{"compound": "Cs2ZnCl4F", "space_group": "P4/mmm, #123", "method": "DFT (r2SCAN)", "formation energy per atom [eV atom⁻¹]": -1.75}
{"compound": "NiCuAl3(11-20) surface", "space_group": "R3m, #160", "system": "6.9 Å thin film", "method": "DFT (r2SCAN)", "nearest-neighbor distance averaged over all atoms [angstrom]": 2.438, "z_max − z_min of the slab's atomic positions [angstrom]": 5.605, "minimum distance between any two atoms [angstrom]": 2.334}
{"compound": "MgCd2S3(010) surface", "space_group": "Immm, #71", "system": "10.7 Å thin film", "method": "DFT (r2SCAN)", "computed band-gap energy [eV]": 1.34}
{"compound": "CaPd2Sn", "system": "(001)-oriented film, around 11 Å in thickness, indices relative to the ordered structure's axes", "method": "DFT-LDA", "density of states within about 0.2 eV of the Fermi energy [states/eV per atom]": 0.395}
{"compound": "LaPtSi2", "space_group": "Cmcm, #63", "method": "DFT (PBEsol)", "formation energy per atom [eV atom⁻¹]": -1.09}
{"compound": "Cu2CdGeSTe3", "space_group": "Cm, #8", "method": "PET-MAD-S 1.6 (machine-learned potential)", "lowest optical-branch frequency at the BZ center (negative for an imaginary mode) [cm^-1]": 47.59}
{"compound": "ZrPtSSe3", "space_group": "Pm, #6", "system": "two-dimensional (2D) nanosheet, thickness of 3 layers", "method": "sX-LDA", "computed minimum direct band gap [eV]": 0.674}
{"compound": "Cs4BeAs2", "space_group": "R-3m", "method": "PET-OMAD-S (machine-learned potential)", "formation energy per atom [eV atom⁻¹]": -0.40}
{"compound": "LiNi2Si", "system": "(110) film, about 10 Å thick, with Cu for the outermost Li", "method": "DFT (PBEsol)", "density of states within about 0.2 eV of the Fermi energy [states/eV per atom]": 0.537}
{"compound": "MgNbRuAl", "space_group": "F-43m", "system": "(110) surface, 8.8 Å film", "method": "hybrid DFT (HSE06)", "remark": "doubtful: it includes the strain energy of another functional's geometry", "surface energy γ [J/m^2]": 2.07}
{"compound": "Na10AsPO8Te2", "space_group": "P-4m2, #115", "method": "TASK", "remark": "doubtful", "harmonic average of the effective mass of holes over crystal directions [mₑ]": 2.301}
{"compound": "BaMg2AgGa", "space_group": "I4mm, #107", "method": "DFT (PBEsol)", "a [angstrom]": 4.659, "c lattice constant [angstrom]": 11.72, "theoretical density [g/cm^3]": 4.745, "nearest-neighbor distance averaged over all atoms [angstrom]": 2.886, "minimum distance between any two atoms [angstrom]": 2.640}
{"compound": "GdNi4As2(100) surface", "space_group": "P4_2/mnm, #136", "system": "7.2 Å thin film", "method": "DFT (PBEsol)", "net spin moment [Bohr magnetons per atom]": 1.11}
{"compound": "MnFeAl4", "space_group": "P4/mmm", "method": "SevenNet-l3i5 (machine-learned potential)", "lowest optical-branch frequency at the BZ center (negative for an imaginary mode) [cm^-1]": 77.02}
{"compound": "Ti2Ge(10-10) surface", "space_group": "P-62m, #189", "system": "17.9 Å thin film", "method": "r2SCAN+SOC", "electron work function [eV]": 3.96}
{"compound": "ordered SnS1.2Se0.8", "system": "two-dimensional (2D) nanosheet", "method": "DFT-LDA", "ionization energy [eV]": 6.59}
{"compound": "Hg2Zn4SeTe5", "space_group": "P3m1, #156", "system": "neutral Zn-on-Hg antisite defect (ZnHg) (next to 3 Se and 1 Te), supercell size: 48 atoms, reference: pure elements", "method": "SevenNet-0 (machine-learned potential)", "defect formation enthalpy ΔH_f [eV]": -0.74}
{"compound": "Ga2Te3Se2", "space_group": "C2/m", "method": "DD-RSH-CAM", "computed band-gap energy [eV]": 1.25}
{"compound": "Cd4Zn6Se3STe6", "space_group": "Cm", "method": "hybrid DFT (HSE06)", "computed band-gap energy [eV]": 1.06}
{"compound": "orthorhombic CaTiO3", "system": "substitutional Ta on the Ti site (TaTi), 1 of 8 replaced", "method": "r2SCAN+D3(BJ)", "remark": "doubtful", "total spin magnetic moment of the cell [μB]": 0.413, "maximum spin magnetic moment on a single atom [μB]": 0.063}
{"compound": "La3Ti2N6", "system": "(101) film, about 8 Å thick (on the ordered crystal's own axes), with V for the outermost Ti", "method": "HISS", "electron affinity [eV]": 3.02}
{"compound": "diamond cubic Sn", "method": "DFT-LDA", "density of states within about 0.4 eV of the Fermi energy [states/eV per atom]": 0.105}
{"compound": "Ca4Pt3(10-11) surface", "space_group": "R-3m, #166", "system": "4.1 Å thin film", "method": "hybrid DFT (HSE06)", "electron work function [eV]": 2.22}
{"compound": "Ba3PbSn2O9", "space_group": "P-3m1, #164", "method": "DFT (r2SCAN)", "a [angstrom]": 5.914, "c lattice constant [angstrom]": 7.248}
{"compound": "Co2Pt5Ni5", "space_group": "C2/m", "system": "neutral N interstitial, 36-atom cell", "method": "optPBE-vdW", "density of states within about 0.4 eV of the Fermi energy [states/eV per atom]": 1.351, "spin polarization near E_F [%]": -36.72, "maximum spin magnetic moment on a single atom [μB]": 1.861}
{"compound": "V2Rh3", "space_group": "Immm", "system": "(110) surface, 6.5 Å film", "method": "hybrid DFT (HSE06)", "electron work function [eV]": 4.87}
{"compound": "Pd2CuIn", "space_group": "I4/mmm, #139", "system": "neutral Cu-on-In antisite defect (CuIn), supercell size: 32 atoms, reference: pure elements", "method": "DFT (PBEsol)", "defect formation enthalpy ΔH_f [eV]": 1.20}
{"compound": "Co8Ga(001) surface", "space_group": "I4/mmm, #139", "system": "5.2 Å thin film", "method": "PET-OMat-S (machine-learned potential)", "surface energy γ [J/m^2]": 2.42}
{"compound": "LaAu2GaSi(100) surface", "space_group": "P4/nmm, #129", "system": "8.7 Å thin film", "method": "HISS", "computed band-gap energy [eV]": 0.00}
{"compound": "ScTiNi4Ga2", "space_group": "Amm2, #38", "method": "DFT (r2SCAN)", "volume [A^3/atom]": 13.6}
{"compound": "Mn2GeSe4(101) surface", "space_group": "I-42m, #121", "system": "15.2 Å thin film", "method": "DFT (r2SCAN)", "remark": "not the ground state", "maximum spin magnetic moment on a single atom [μB]": 4.430}
{"compound": "PdPb2", "system": "(100) film, about 14 Å thick, with Ge for the outermost Pb", "method": "DFT-LDA", "electron work function [eV]": 4.56}